Computed values

trimethylsilyl-passivated SiO2 (101) surface (α-cristobalite model) with 2.4 ≡Si-O-SiMe3 and 2.4 OH per nm², etch step (*O)Si(CH3)3 + HF(g) + HF(g) → (*O)SiF(CH3)2 + CH4(g) + HF(g) (HF replacing CH3, with a second HF as the proton's relay), 1.63 nm² cell
functional: ωB97M-V//r2SCAN+rVV10
remark: r2SCAN+rVV10 missed its lab check on barriers; a higher saddle may lie on the way
energy barrier from the adsorbed state: 2.02 eV
energy of the transition state relative to the isolated reactants: 0.71 eV
energy barrier of the back reaction from the adsorbed products: 2.88 eV
overall activation barrier including product desorption (maximum energy increase from any state to a subsequent one): 2.02 eV